First-principles data

EtOH adsorbed on amorphous Al2O3 with 7.2 F per nm², molecular adsorption, coverage 0.90 nm⁻² / rev-vdW-DF2//r2SCAN+rVV10 (remark: not checked against measurements; one small patch, and a learned potential made the glass; the surface is metastable, as it has a lower form) / adsorption energy, defined as E(adsorbate/surface) − E(surface) − E(free adsorbate) -1.56 eV
SiCl(CH3)3* on W(110) / RPBE//rev-vdW-DF2 (remark: the same calculation in rev-vdW-DF2 missed its lab check) / energy of adsorption (negative = exothermic) 0.22 eV / E_form using CH4, SiH4, HCl and H2 gases as references 0.31 eV
CF3 adsorbed on α-quartz SiO2(0001) with 9.7 geminal silanols per nm², coverage 0.70 per nm², intact / HSE06-D3//r2SCAN+rVV10 (remark: the same calculation in r2SCAN+rVV10 missed its lab check) / adsorption energy, defined as E(adsorbate/surface) − E(surface) − E(free adsorbate) -0.14 eV
WCl5 adsorbed on β-Si3N4(0001) with 6.0 F and 6.0 NH per nm², coverage 0.67 per nm², intact / HSE06-D3//r2SCAN+rVV10 (remark: not checked against measurements) / adsorption energy, defined as E(adsorbate/surface) − E(surface) − E(free adsorbate) -0.78 eV
atomic N on rutile SnO2(110) with no coadsorbates, areal density of adsorbates: 0.78 nm⁻² / r2SCAN+rVV10 (remark: not checked against measurements; the gap nearly closes, so it's sensitive to the cell and method; depends on the slab's thickness; at best metastable, as a reacted form is lower in r2SCAN+rVV10) / adsorption energy, defined as E(adsorbate/surface) − E(surface) − E(free adsorbate) -1.61 eV / adsorption energy using one-half the total energy of free N2 as the zero 3.19 eV
SiMe3F adsorbed on bare Si(100), with buckled dimers (p(2×2)), molecular adsorption, coverage 0.85 nm⁻² / HSE06-D3//r2SCAN+rVV10 (remark: the same calculation in r2SCAN+rVV10 missed its lab check; at best metastable, as a reacted form is lower in r2SCAN+rVV10) / adsorption energy, defined as E(adsorbate/surface) − E(surface) − E(free adsorbate) -0.76 eV
AlMe3 adsorbed on bare monoclinic HfO2(001), molecular adsorption, coverage 0.95 nm⁻² / r2SCAN+rVV10 (remark: not checked against measurements; counts from the monomer, though the vapour can be largely dimers; the surface is metastable, as it has a lower form; at best metastable, as a reacted form is lower in r2SCAN+rVV10) / adsorption energy, defined as E(adsorbate/surface) − E(surface) − E(free adsorbate) -2.42 eV
TiN(111) with 1 ML NH on the next N sites and adsorbed HCOOH, molecular adsorption, coverage 1.08 nm⁻² / r2SCAN+rVV10 (remark: not checked against measurements; an idealized termination) / adsorption energy, defined as E(adsorbate/surface) − E(surface) − E(free adsorbate) -0.57 eV
Zn(C2H5)(hfac) on Rh(111), hfac: hexafluoroacetylacetonate / rev-vdW-DF2 (remark: this method missed its lab check) / energy of adsorption (negative = exothermic) -2.57 eV / formation energy referenced to solid Zn and gas-phase CH4, H2O, HF and H2 8.70 eV
W(NtBu)2(NMe2)2 adsorbed on fluorinated β-Ga2O3(010), with 2.9 terminal F and 8.7 bridging F per nm², molecular adsorption, coverage 0.49 nm⁻² / HSE06-D3//r2SCAN+rVV10 (remark: not checked against measurements; the surface is metastable, as it has a lower form) / adsorption energy, defined as E(adsorbate/surface) − E(surface) − E(free adsorbate) -3.02 eV
CO2 adsorbed on bare cubic TaN(100), distorted, coverage 0.65 per nm², intact / r2SCAN+rVV10 (remark: this method missed its lab check; the thin slab distorts; the surface is metastable, as it has a lower form; a bond of the surface opens) / adsorption energy, defined as E(adsorbate/surface) − E(surface) − E(free adsorbate) -2.25 eV
CH3NH2 adsorbed on Mo/N-terminated β-Mo2N(001) / r2SCAN+rVV10//rev-vdW-DF2 (remark: the same calculation in rev-vdW-DF2 missed its lab check) / energy of adsorption (negative = exothermic) -1.57 eV / formation energy relative to CH4(g), NH3(g) and H2(g) -0.42 eV
BuOH adsorbed on hydroxylated anatase TiO2(001), with 4.7 terminal OH per nm², coverage 0.78 per nm², intact / HSE06-D3//r2SCAN+rVV10 (remark: not checked against measurements; the real surface's reconstruction is left out) / adsorption energy, defined as E(adsorbate/surface) − E(surface) − E(free adsorbate) -1.04 eV
RuCp2 adsorbed on AlN(0001), with NH2 on three in four of the top Al atoms and NH3 on the rest, molecular adsorption, coverage 1.00 nm⁻² / r2SCAN+rVV10 (remark: not checked against measurements; the slab has an unscreened polarization field) / adsorption energy, defined as E(adsorbate/surface) − E(surface) − E(free adsorbate) -0.52 eV
Ru(EtCp)2 adsorbed on 4H-SiC(0001), with one H on each top Si atom, molecular adsorption, coverage 1.02 nm⁻² / ωB97M-V//r2SCAN+rVV10 (remark: not checked against measurements) / adsorption energy, defined as E(adsorbate/surface) − E(surface) − E(free adsorbate) -0.75 eV
Cl-precovered (10.3 atoms/nm²), Si-terminated C54-TiSi2(111) with adsorbed TiI4, supercell area of 1.36 nm² / r2SCAN+rVV10//rev-vdW-DF2 (remark: the same calculation in rev-vdW-DF2 missed its lab check on clean surfaces; the surface itself rearranges; the layer rearranges into a lower form than its reference; it may split as it lands; the layer has a lower arrangement that the search missed; may include a further rebuilding of the surface) / energy of adsorption (negative = exothermic) -0.61 eV